DFT results

CsOsF8 (space group P4/nmm) by DFT-r2SCAN -> formation energy per atom -2.10 eV atom⁻¹
NpPd3 (space group Pm-3m) by DFT-r2SCAN -> largest spin magnetic moment in an atom-centered sphere 3.23 Bohr magnetons [measured: ordered moment = 2 μB (AuCu3 type, for Np, neutron diffraction or Mössbauer)]
Sc₄GeTe₂S (space group P2/m) by DFT-r2SCAN -> tellurium 5s occupation number per atom 1.7, centroid of the occupied Te 5s PDOS (E_F = 0) -12.37 eV, tellurium 5p occupation number per atom 4.7, centroid of the occupied Te 5p PDOS (E_F = 0) -3.97 eV, sulfur 3p occupation number per atom 4.8, centroid of the occupied S 3p PDOS (E_F = 0) -5.39 eV
LaCu₇O₁₂ (space group Im3̄) by DFT-r2SCAN -> elastic constant C11 339 GPa, elastic constant C12 133 GPa, elastic constant C44 91.1 GPa